MgCdZn$_2$TeSe$_3$ (Cm) (+1.5% shear deformation between [010] and [001]) was studied in DD-r2SCANH, where its calculated bandgap energy equals 2.62 eV.